With PBEsol, we obtain for intermetallic ZrCoNi₆ [#123] a density of states within about 0.4 eV of the Fermi level of 1.108 states/eV per atom, a spin polarisation near the Fermi level of -56.18 %, a largest spin moment on one atom of 1.864 μB, a magnetocrystalline anisotropy (positive for an easy axis) of -0.053 meV/atom, a magnetocrystalline anisotropy per volume (positive for an easy axis) of -0.742 MJ/m³ and an orbital moment of the most magnetic element of 0.129 μB.